compound; space group; system; theory; remark; result
monoclinic HfO2; -; complex of a tin dopant on a hafnium site and a lanthanum dopant on a hafnium site (Sn_Hf–La_Hf), charge -1, atom: Sn with 6 O at 1.97 to 2.14 Å, part of the defect; r2SCAN ΔSCF; such values missed their lab check, which had only other elements; "Sn 3d core-level binding energy shift relative to substitutional Sn on the Hf site in charge state 0 -0.29 eV; initial-state Sn 3d binding-energy shift with respect to the Sn_Hf defect with charge 0 -0.33 eV; Sn 3d XPS shift due to final-state effects (referenced to tin substituting for hafnium in the 0 charge state) 0.04 eV"
monoclinic Ga2O3; -; bromine dopant on an oxygen site (Br_O), charge +2, spin 1/2, on the O site with 3 Ga at a mean 1.91 Å, about C1 symmetry, nucleus: Ga with 5 O at 1.90 to 2.05 Å and 1 Br at 2.64 Å, 4.91 Å from the atom with the most spin; HSE; "this charge is never the stable one; the isotropic part lacks core polarization"; "⁶⁹Ga A-tensor eigenvalue of least magnitude -14.1 MHz; ⁶⁹Ga A-tensor eigenvalue of intermediate magnitude -24.1 MHz; largest-magnitude principal value of the ⁶⁹Ga hyperfine tensor -24.6 MHz"
a-In-Ga-O (cation ratio In:Ga = 1:1); -; "O atom (bonded to 1 In and 2 Ga; 3.07 Å from the defect) at an O vacancy (charge +2; the missing O was bonded to 2 In and 1 Ga; nearest metals In at 1.9 Å, In at 2.3 Å, Ga at 2.6 Å, Ga at 3.1 Å and In at 3.2 Å)"; HSE06 on r2SCAN geometries; "such values missed their lab check; a learned potential made the glass"; oxygen-17 quadrupolar coupling C_Q 5.98 MHz
amorphous SiO2 with one OH group to six Si (modelled as Si36O75H6); -; reaction Si-OH + CH3OH → Si-OCH3 + H2O of one molecule with one Si-OH bond, at one 1.61 Å bond picked for a low transition state, with the attacked Si bonded to 4 O, and the leaving O to 1 H and 1 Si at an angle of 121° to the bond; PBE0-D3(BJ) on r2SCAN+rVV10 geometries; "the same calculation in r2SCAN+rVV10 missed its lab check on reaction energies; the glass is a bond-switching model; includes a lasting rearrangement of the glass"; net reaction energy (zero at infinitely separated molecule and glass, byproduct evolved as free gas, exothermic negative) 0.33 eV
bare (110)-oriented W; -; "band of the C-C stretch of CH3 bonded to C (mixed with the C-C stretch of C bonded to three C and Ru; the lower in wavenumber of 2 such; one mode per cell) at the reacting site after the step Ru(dmbd)(CO)3 → Ru(dmbd)(CO)2* + CO* (dmbd = 2,3-dimethylbutadiene), 1.1 nm² surface cell"; r2SCAN+rVV10; "such values missed their lab check in r2SCAN+rVV10; the product may have lower forms"; "band position (harmonic approximation) 733 cm⁻¹; harmonic wavenumber ν̃ of the deuterated analogue (D instead of H) 649 cm⁻¹"
Al(111) (clean surface); -; ordered monolayer of the phosphonic acid C10H6F17O3P (R-PO(OH)2 → RPO3H* + ½ H2, R = 1H,1H,2H,2H-perfluorodecyl), areal density 2.9 nm⁻², 1-molecule supercell; r2SCAN+rVV10 on rev-vdW-DF2 geometries; "not checked against measurements; a thicker slab binds a little more weakly"; energy change per molecule on reaction of the gas with the uncoated surface (negative if energy is released) -3.24 eV
one HCl molecule on free-standing monolayer 1H-MoS2 with a hole of one ring (three Mo and three S columns); -; -; r2SCAN+rVV10; "r2SCAN+rVV10 missed its lab check on the few such cases measured; the empty sheet may be in a higher spin state; one such state, which may not be the lowest"; energy of the dissociated, chemisorbed fragments relative to the free molecule -2.40 eV
BP (F-43m) with Cd on 6.25% of the B sites (2.7×10²¹ cm⁻³); -; periodic array of neutral dopants, at the undoped r2SCAN lattice, no spin-orbit coupling; TASK on r2SCAN geometries; "not checked against measurements; its carriers are neither clearly free nor bound; the valence band edge is ill-defined"; "calculated average position of the impurity-derived gap band with respect to the valence band top 0.12 eV; calculated lowest energy of the dopant-induced band in the gap, referenced to the top of the valence band -0.37 eV; calculated energy above the VBM of the top of the impurity band in the bandgap 0.73 eV; electron filling of the in-gap dopant band 59 %; Cd contribution to the impurity band in the band gap 14 %; combined contribution of the sites adjacent to the Cd dopant to the in-gap defect band 33 %"
wurtzite GaN; P63mc; As on N's site next to interstitial F, charge 0, spin 1/2, about Cs symmetry, nucleus: N with 4 Ga at 1.92 to 1.98 Å, 3.17 Å from the atom with the most spin; r2SCAN on HSE06 geometries; "this charge is never the stable one; in a test radical the isotropic part was over 25% off the all-electron value"; "¹⁴N isotropic hyperfine coupling constant 18.7 MHz; ¹⁴N dipolar HFCC A_dip (A∥ = A_iso + 2A_dip) 5.54 MHz"
cubic O3Y2; Ia-3; germanium dopant on an yttrium site (Ge_Y), Y site type: 6 × O at mean 2.28 Å, spin polarization 0 μB at q = -1 and 1 μB at q = -2, metastable minimum used for q = -1; DD-r2SCAN; "one vibration describes it poorly; the carrier changes its orbital on the way; from an extrapolated curve; such barriers missed their lab check, and real ones can be far lower"; classical electron-capture energy barrier from the crossing of the configuration-coordinate curves, initial charge -1 0.04 eV
bare (0001)-oriented Ru; -; "band of the in-plane vibration of H bonded to three Ru (the 3rd highest in wavenumber of 3 such; 2 modes per cell) at the reacting site after the step SiH2Cl* → SiH2* + Cl* (earlier: SiH2Cl2 dissociates at its bond to Cl), 1.0 nm² surface cell"; GGA-PBEsol; "such values missed their lab check in r2SCAN+rVV10; two H had left the Si atom beforehand, which the equation doesn't show; the product may have lower forms"; mean harmonic wavenumber weighted by IR intensity 786 cm⁻¹
wet-chemical scission of the titanium silicate model compound TiF3–OSi(OH)3 at its Ti–O linkage by HF combined with H3O⁺ in aqueous medium; -; 3 extra explicit H2O, [preassociated etchant] = 1 M, via initial coordination of the entering group to the metal; PBE0-D3(BJ)/SMD//B3LYP-D4; "this method missed its lab check; includes the metal's uptake of water; the metal may hold too few waters; forms with a further bridge, which can be much lower, were left out"; ΔG_PC relative to isolated reactants (T = 25 °C) -21.8 kJ/mol
2H-AlN; -; complex of a magnesium dopant on an aluminum site and a boron dopant on an aluminum site (Mg_Al–B_Al), charge 0, spin 1/2, about Cs symmetry, nucleus: N with 1 B at 1.47 Å, 2 Al at 1.90 to 1.91 Å and 1 Mg at 2.12 Å, 3.26 Å from the atom with the most spin; HSE; -; "¹⁴N isotropic hyperfine coupling constant 2.01 MHz; ¹⁴N dipolar HFCC A_dip (A∥ = A_iso + 2A_dip) 1.38 MHz; atomic spin population (Voronoi partitioning) 0.024 electrons; net s-electron spin within the atom's projector augmented-wave sphere 0.001 electrons; integrated p spin density inside the atomic PAW sphere 0.017 electrons"
CTa; Fm-3m; K impurity, chemical-potential range limited by precipitation of the pure elements or by vacancies forming spontaneously, without other compounds as competing phases; optB86b-vdW on r2SCAN geometries; the same calculation in r2SCAN missed its lab check; "Ta-rich equilibrium activation enthalpy of diffusion via V_Ta, with its most stable site as the zero of energy 8.55 eV; equilibrium E_a for Ta-vacancy-assisted diffusion from the ground-state site, C-rich 7.95 eV"
ZrO2(-111) (monoclinic, fluorinated surface, 18.0 F/nm²); -; "reaction ZrBr2* + 2 F* → Zr vacancy + ZrF2Br2(g) at a top Zr atom (originally bonded to 6 F; already out on the surface, 6.4 Å from its lattice site), after surface restructuring, in a cell of 1.33 nm²"; RPBE//r2SCAN+rVV10; "not checked against measurements; the surface has many rebuilt forms, and lower ones may exist; the surface is metastable, as it has a lower form"; energy required for desorption of the etch product 0.95 eV
gaseous NbCl4(NHtBu); -; name: (tert-butylamido)tetrachloroniobium; ωB97M-V//ωB97X-D3(BJ); -; ΔE for anion relaxation from the neutral equilibrium structure -0.52 eV
amorphous Si2N2O with 1.7 NH2, 3.4 OH and 3.4 NH per nm²; -; "etch step (*O)Si(OH)3 + H2O(g) → *OH + Si(OH)4(g) (H2O breaking the last Si-O back bond; once the site has reacted with 2 H2O), at the Si that starts bonded to O at 1.62, O at 1.62, O at 1.63 and O at 1.63 Å, whose 1.62 Å bond breaks, 1.18 nm² cell"; r2SCAN+rVV10; "its edge-sharing tetrahedra may be unusually reactive; one patch of a glass that a learned potential made; one site of one small amorphous model; the surface is metastable, as it has a lower form"; change in zero-point energy from isolated reactants to isolated products 0.01 eV
monoclinic O2Zr; P2_1/c; iron in an interstitial position (Fe_i), q = +3, 3 unpaired spins; HSE; -; "d_Fe–O (2 nearest O) 1.81 Å; Fe–O stretching force constant for the 2 nearest O neighbors 13.1 eV/Å²; distance from Fe to each of its 3rd to 4th closest O neighbors 1.86 Å; radial force constant per pair for the 3rd to 4th shortest Fe–O distances 12.5 eV/Å²; d_Fe–Zr (2 nearest Zr) 2.59 Å; Fe–Zr stretching force constant for the 2 nearest Zr neighbors 8.7 eV/Å²"
α-Al2O3; -; complex of a silicon dopant on an aluminum site and a carbon dopant on an oxygen site (Si_Al–C_O), charge +2, spin 1/2, about C1 symmetry, nucleus: Al with 5 O at 1.84 to 1.98 Å and 1 C at 2.09 Å, 2.09 Å from the atom with the most spin; DD-PBE0 on HSE06 geometries; the isotropic part lacks core polarization; "a_iso(²⁷Al) 30.2 MHz; b(²⁷Al) = (A_∥ − A_iso)/2 6.29 MHz"
amorphous 5:1:6 indium-gallium-zinc oxide; -; "In atom (neighbours O at 2.14, 2.14, 2.17, 2.20, 2.25 and 2.25 Å; nearest metal Zn at 2.89 Å; 5.0 Å from the defect) at an O vacancy holding one H (charge 0; as H on metal; the missing O was bonded to 1 In, 1 Ga and 1 Zn; nearest metals Zn at 1.7 Å, Ga at 1.8 Å, In at 2.3 Å, Zn at 3.4 Å and Zn at 3.5 Å)"; HSE06 on r2SCAN geometries; "not checked against measurements; a learned potential made the glass; it may ionize in a larger cell; this method's Ga and In couplings were 30 to 70% too small in two measured radicals; the isotropic part lacks core polarization; this form is never the stable one in HSE06"; "¹¹⁵In hyperfine tensor average (A_xx + A_yy + A_zz)/3 85.0 MHz; ¹¹⁵In hyperfine coupling tensor principal component (smallest in magnitude) 79.0 MHz; ¹¹⁵In A-tensor principal value (middle by absolute value) 80.0 MHz; largest-magnitude eigenvalue of the In-115 hyperfine matrix 95.0 MHz"
the reaction CH3CH(CH3)OH* → CH3CH(CH2)OH* + H* on Mo(110) precovered with 10.7 CO per nm²; -; 1.12 nm² cell; harmonic transition-state theory on rev-vdW-DF2; "this method missed its lab check on clean surfaces' barriers; may be too fast, as any rise to the separated fragments isn't counted"; "log10 of the rate constant of the forward reaction in s⁻¹ at 200 °C 0.8; log10 of the rate constant of the forward reaction in s⁻¹ at 300 °C 2.4; log10 of the rate constant of the forward reaction in s⁻¹ at 400 °C 3.5; log10 of the reactive sticking coefficient at 300 °C, neglecting site blocking by the layer -11.5"
amorphous Ga-Zn oxide (Ga:Zn = 1:5); -; "O atom (bonded to 1 Ga and 2 Zn; 2.79 Å from the defect) at an O vacancy (charge 0; the missing O was bonded to 2 Ga and 1 Zn; nearest metals Ga at 1.6 Å, Ga at 1.8 Å, Zn at 2.5 Å, Zn at 3.0 Å and Zn at 3.4 Å)"; HSE06 on r2SCAN geometries; "such values missed their lab check; a learned potential made the glass"; oxygen-17 quadrupolar coupling C_Q 5.14 MHz
C; Fd-3m; Be on C's site next to Mg on C's site, charge +1, spin 1/2, about Cs symmetry, nucleus: C with 4 C at 1.53 to 1.54 Å, 2.38 Å from the atom with the most spin, mean of 2 alike; r2SCAN on HSE06 geometries; -; atomic spin population (Voronoi partitioning) 0.034 electrons
the gas-phase dissociative electron attachment e⁻ + NiMe2(cod) → NiMe(cod) + CH3⁻; -; cod: 1,5-cyclooctadiene; ωB97M-V//ωB97X-D3(BJ); not checked against measurements; thermochemical threshold E_th(0 K) 1.68 eV